Task: estimate the RPBE ΔSCF on r2SCAN+rVV10 geometries result for a surface Ti atom (bonded to 5 N, and to C of the adsorbate; level with the adsorbate-free surface's top heavy atom; one of 2 alike) beside reacted NiCp2 (split into C5H5Ni (on N) and C5H5 (on Ti)) on clean (100) surface of TiN (coverage 0.86 per nm²) (remark: its lab check passed, but had no case like this; other products may be lower).
Answer: Ti 2p3/2 core-level shift with respect to the substrate line 0.17 eV